Calculations on molecular O₂ trapped interstitially in an amorphous In/Ga/Zn oxide, In:Ga:Zn = 4:1:1 (averaged over sites neighbouring voids) with r2SCAN (remark: a learned potential made the glass; not checked against measurements; it may sooner change its charge at most sites; a lower hop is often missed; one hop doesn't show how mobile it is; the sites that gave a value needn't be typical) yield a lowest single-hop diffusion barrier for O₂ (q = 0) of 1.70 eV.
With HSE06 (relaxed in HSE06), we obtain for interstitial H in amorphous In-Al oxide (In:Al = 2:1) (mean over sites) (remark: a learned potential made the glass; not checked against measurements; in r2SCAN it would probably ionise first at some sites) a lowest barrier for a single H hop between metal atoms, charge state -1 of 0.83 eV.
Calculations on one F atom replacing one O atom in amorphous In-Ga-Zn oxide (In:Ga:Zn atomic ratio 3:1:1) (mean across sites) with r2SCAN (remark: a learned potential made the glass; not checked against measurements; a lower hop is often missed; one hop doesn't show how mobile it is) yield a lowest energy barrier for one F jump between sites at charge state +1 of 1.51 eV.
With DD-PBE0, we obtain for interstitial hydrogen in amorphous indium germanium oxide (In:Ge = 5:1) (mean across sites) (remark: a learned potential made the glass; not checked against measurements) a lowest barrier for a single proton hop to another O in the +1 charge state of 0.70 eV.
Calculations on F on O's site in amorphous Ga-Zn oxide (Ga:Zn = 2:1) (mean over sites) with HSE06 (relaxed in HSE06) (remark: a learned potential made the glass; not checked against measurements; a lower hop is often missed; one hop doesn't show how mobile it is) yield a lowest energy barrier for one F jump between sites at charge state +1 of 1.57 eV.
With HSE06 (relaxed in HSE06), we obtain for interstitial O₂ in a-In₂O₃ (averaged over sites neighbouring voids) (remark: a learned potential made the glass; not checked against measurements; it may sooner change its charge at most sites; a lower hop is often missed; one hop doesn't show how mobile it is; the sites that gave a value needn't be typical) a lowest single-hop diffusion barrier for O₂ (q = 0) of 1.42 eV.
Calculations on V_O in a-In-Sn-O (In:Sn = 1:1) (averaged over 3 sites with 2 In and 1 Sn around the O site) with HSE06 (remark: a learned potential made the glass; not checked against measurements) yield a lowest single-hop vacancy migration barrier, charge +2 of 0.74 eV.
With DD-PBE0, we obtain for interstitial hydrogen in amorphous indium scandium oxide (In:Sc = 5:1) (mean across sites) (remark: a learned potential made the glass; not checked against measurements; only 4 of 12 sites gave a value; in r2SCAN it would probably ionise first at most sites) a lowest Eb, metal-bound H → OH, single hop, charge -1 of 1.03 eV.
With HSE06, we obtain for interstitial hydrogen in amorphous indium silicon oxide (In:Si = 5:1) (average of 8 sites, each coordinated by 1 In) (remark: a learned potential made the glass; not checked against measurements; in r2SCAN it would probably ionise first at some sites) a lowest barrier for a single H hop between metal atoms, charge state -1 of 0.76 eV.
With HSE06 (relaxed in HSE06), we obtain for V_O in a-In-Sn-Zn-O (In:Sn:Zn = 1:1:1) (mean across sites) (remark: a learned potential made the glass; not checked against measurements) a lowest single-hop vacancy migration barrier, charge +2 of 0.60 eV.
Calculations on substitutional F at the O site in low-density amorphous InGaZnO₄ (ρ = 4.75 g/cm³) (mean over 4 sites with 2 In + 1 Ga around the defect's anion) with HSE06 (remark: a learned potential made the glass; not checked against measurements; a lower hop is often missed; one hop doesn't show how mobile it is) yield a lowest energy barrier for one F jump between sites at charge state +1 of 1.80 eV.
With HISS, we obtain for an interstitial N2 molecule in amorphous Ga2O3 (mean over sites beside voids) (remark: a learned potential made the glass; not checked against measurements; a lower hop is often missed; one hop doesn't show how mobile it is) a lowest single-hop diffusion barrier for N₂ (q = 0) of 2.98 eV.
With r2SCAN, we obtain for interstitial chlorine in amorphous indium gallium oxide (In:Ga = 1:2) (mean across sites) (remark: a learned potential made the glass; not checked against measurements; a lower hop is often missed; one hop doesn't show how mobile it is) a lowest energy barrier for one Cl jump between sites at charge state -1 of 1.44 eV.
Calculations on interstitial H in amorphous Ga-Sn oxide (Ga:Sn = 1:1) (mean over sites) with HSE06 (remark: a learned potential made the glass; not checked against measurements; in r2SCAN it would probably ionise first at some sites) yield a lowest barrier for a single H hop between metal atoms, charge state -1 of 1.16 eV.
With HSE06, we obtain for interstitial hydrogen in amorphous indium zinc oxide (In:Zn = 2:1) (mean over 7 sites with 3 In around the hydroxyl's O) (remark: a learned potential made the glass; not checked against measurements) a lowest barrier for a single proton hop to another O in the +1 charge state of 0.72 eV.
Calculations on interstitial hydrogen in amorphous indium hafnium oxide (In:Hf = 5:1) (mean across sites) with HSE06 (remark: a learned potential made the glass; not checked against measurements; only 7 of 18 sites gave a value; in r2SCAN it would probably ionise first at some sites; a larger cell would probably lower r2SCAN's barrier at some sites) yield a lowest Eb, metal-bound H → OH, single hop, charge -1 of 0.86 eV.
With HSE06, we obtain for interstitial hydrogen in amorphous indium zinc oxide (In:Zn = 1:5) (average of 10 sites, each coordinated by 2 Zn) (remark: a learned potential made the glass; not checked against measurements; in r2SCAN it would probably ionise first at some sites; a larger cell would probably lower r2SCAN's barrier at some sites) a lowest barrier for a single H hop between metal atoms, charge state -1 of 0.90 eV.
With r2SCAN, we obtain for interstitial oxygen in amorphous gallium zinc oxide (Ga:Zn = 1:2) (mean across sites) (remark: a learned potential made the glass; not checked against measurements; it may sooner change its charge at some sites; a lower hop is often missed) a lowest single-hop barrier (charge -2, the spare oxide ion moves on) of 0.79 eV.
Calculations on molecular N₂ trapped interstitially in an amorphous In/Ga/Zn oxide, In:Ga:Zn = 2:3:1 (averaged over sites neighbouring voids) with DD-PBE0 (remark: a learned potential made the glass; not checked against measurements; a lower hop is often missed; one hop doesn't show how mobile it is) yield a lowest single-hop diffusion barrier for N₂ (q = 0) of 2.12 eV.
With DD-PBE0, we obtain for interstitial hydrogen in amorphous indium niobium oxide (In:Nb = 5:1) (mean across sites) (remark: a learned potential made the glass; not checked against measurements; only 4 of 12 sites gave a value; in r2SCAN it would probably ionise first at some sites) a lowest Eb, metal-bound H → OH, single hop, charge -1 of 0.96 eV.
Calculations on molecular N₂ trapped interstitially in an amorphous In/Ga/Zn oxide, In:Ga:Zn = 2:1:2 (averaged over sites neighbouring voids) with HSE06 (relaxed in HSE06) (remark: a learned potential made the glass; not checked against measurements; a lower hop is often missed; one hop doesn't show how mobile it is) yield a lowest single-hop diffusion barrier for N₂ (q = 0) of 1.36 eV.
With HISS, we obtain for interstitial chlorine in amorphous indium gallium oxide (In:Ga = 2:1) (mean across sites) (remark: a learned potential made the glass; not checked against measurements; a lower hop is often missed; one hop doesn't show how mobile it is; the sites that gave a value needn't be typical) a lowest energy barrier for one Cl jump between sites at charge state -1 of 1.27 eV.
With HISS, we obtain for interstitial hydrogen in amorphous indium tin oxide (In:Sn = 9:1) (mean across sites) (remark: a learned potential made the glass; not checked against measurements; in r2SCAN it would probably ionise first at some sites; a larger cell would probably lower r2SCAN's barrier at some sites) a lowest barrier for a single H hop between metal atoms, charge state -1 of 0.78 eV.
Calculations on an interstitial N2 molecule in amorphous In-Ga-Zn oxide (In:Ga:Zn = 1:1:4) (mean over sites beside voids) with HSE06 (remark: a learned potential made the glass; not checked against measurements; a lower hop is often missed; one hop doesn't show how mobile it is) yield a lowest single-hop diffusion barrier for N₂ (q = 0) of 1.79 eV.
With r2SCAN, we obtain for an O vacancy holding one H in amorphous Sn-Zn oxide (Sn:Zn = 1:2) (mean across sites) (remark: a learned potential made the glass; not checked against measurements) a lowest Eb, metal-bound H → OH, single hop, charge +1 of 0.96 eV and a lowest barrier for a single H hop between metal atoms, charge state +1 of 1.72 eV.